{"compound": "Ru(Me-amd)(CO) adsorbed on Ru(10-15)", "system": "Me-amd: N,N'-dimethylacetamidinate", "method": "r2SCAN+rVV10//rev-vdW-DF2", "remark": "the same calculation in rev-vdW-DF2 missed its lab check", "ΔE_form, energy zero set by solid Ru and CH₄, NH₃, H₂O and H₂ gases [eV]": 3.72}
{"compound": "Mo(111) with adsorbed MoH₂", "method": "optB88-vdW//rev-vdW-DF2", "remark": "the same calculation in rev-vdW-DF2 missed its lab check", "formation energy relative to Mo(s) and H₂(g) [eV]": -1.08}
{"compound": "F at an interstitial site in low-density amorphous InGaZnO₄, ρ = 4.75 g cm⁻³", "system": "site of a twofold-coordinated fluoride anion at charge -1, F–In distances of 2.17 and 2.25 Å, Fermi energy at the conduction band edge, with respect to ½F₂", "method": "HSE06 (relaxed in HSE06)", "remark": "a learned potential made the glass; not checked against measurements; one site in one model", "defect formation energy E^f[X^q] for q = -1 [eV]": -3.30}
{"compound": "N* on Rh(111)", "method": "RPBE//rev-vdW-DF2", "remark": "the same calculation in rev-vdW-DF2 missed its lab check", "formation energy (reference species: NH₃(g), H₂(g)) [eV]": 0.77}